Computed values

Task: estimate the r2SCAN result for NbFeGe(100) (space group Pnma) (12.5 Å slab).
Answer: theoretical Eg 0.00 eV

Q: What does HSE06 give for Ca3MgF8 (space group Pm-3m)?
A: The theoretical Eg is 8.59 eV.